Computed values

According to PBEsol, ordered Sn₀.₇₅Si₀.₂₅C (P4̄3m, no. 215) has a Vickers hardness (empirical model) of 15.39 GPa, a speed of sound (longitudinal, polycrystalline) of 6.803 km/s, a transverse sound velocity vt of the polycrystalline aggregate of 4.035 km/s and a θD from elastic constants of 547.7 K.

According to PBEsol, Al₃P₂N (Cmc2₁, no. 36) has a Vickers hardness (empirical model) of 8.548 GPa, a speed of sound (longitudinal, polycrystalline) of 8.450 km/s, a transverse sound velocity vt of the polycrystalline aggregate of 4.613 km/s and a θD from elastic constants of 603.8 K.

According to PBEsol, B6Sb5As (Cm) has a Vickers hardness (empirical model) of 13.71 GPa, a speed of sound (longitudinal, polycrystalline) of 6.196 km/s, a transverse sound velocity vt of the polycrystalline aggregate of 3.879 km/s and a θD from elastic constants of 493.1 K.

According to PBEsol, ordered AlSb₀.₂₅As₀.₇₅ (P4̄3m, no. 215) has a Vickers hardness (empirical model) of 5.440 GPa, a speed of sound (longitudinal, polycrystalline) of 5.449 km/s, a transverse sound velocity vt of the polycrystalline aggregate of 3.055 km/s and a θD from elastic constants of 348.8 K.

At the PET-OMAD-S (machine-learned potential) level, B3 AlP shows a Vickers hardness (empirical model) of 6.489 GPa, a speed of sound (longitudinal, polycrystalline) of 7.721 km/s, a transverse sound velocity vt of the polycrystalline aggregate of 4.275 km/s and a θD from elastic constants of 518.4 K. In experiments on it, the Vickers hardness is 9.4 GPa (zincblende) and the Debye temperature is 687 K (300 K).

At the PET-OMAD-S (machine-learned potential) level, zinc blende InP shows a Vickers hardness (empirical model) of 4.773 GPa, a speed of sound (longitudinal, polycrystalline) of 4.709 km/s, a transverse sound velocity vt of the polycrystalline aggregate of 2.576 km/s and a θD from elastic constants of 290.9 K. In the lab, it shows a Knoop hardness of 430 kgf/mm² (cubic), a longitudinal speed of sound of 5.13 km/s (zincblende, 300 K), a transverse speed of sound of 3.08 km/s and a Debye temperature of 425 K (quoted as acoustic-phonon Debye temperature, approximate).

At the MACE-MPA-0 (machine-learned potential) level, InB3N4 (P-43m) shows a Vickers hardness (empirical model) of 14.98 GPa, a speed of sound (longitudinal, polycrystalline) of 8.355 km/s, a transverse sound velocity vt of the polycrystalline aggregate of 4.375 km/s and a θD from elastic constants of 724.2 K.